DFT results

crystal & symmetry & system & theory & theoretical energy gap at the surface [eV] \\
\hline
Na$_2$CuF$_4$ (10-2) & P2$_1$/c & Na-terminated, with F beneath & r2SCAN & 1.72 \\
lanthanum(III) molybdate (La$_2$Mo$_3$O$_{12}$) & C2/c & (110) slab, O-terminated, with half a plane of O, MoO, half a plane of O and O beneath & r2SCAN & 3.88 \\